TiPtAl2 [Fm-3m, No. 225], uniaxial strain ∥ [110]: +1% by DFT (PBE) -> volumetric mass density 8.075 g cm⁻³, mean nearest-neighbour distance 2.696 Å, min. Al–1NN distance 2.695 Å, longest center-to-vertex distance in the Al coordination polyhedron 2.718 Å, average transverse strain -0.306 %
SnIn2Se2Te2 [R3m] by rev-vdW-DF2 -> volumetric mass density 6.343 g cm⁻³, mean nearest-neighbour distance 2.862 Å, a-axis length 4.189 Å, c 39.36 Å, In-site bond length averaged over the 6 nearest neighbours 2.975 Å